Simulation summary

ScIrRh6 (Fm-3m, #225), neutral Ir-on-Rh antisite, 32 atoms per supercell | DFT-r2SCAN | mean radial shift ⟨Δr⟩ of the defect's first neighbours (negative if inward): -0.001 Å | greatest distance moved by any host atom: 0.018 Å
β-HgS (F-43m), Ti substituting for Hg, 1 in 27 | optPBE-vdW (remark: doubtful: the moment doesn't fit the electron count, so bands are partly filled on this k-mesh) | calculated highest occupied to lowest unoccupied eigenvalue gap: 0.000 eV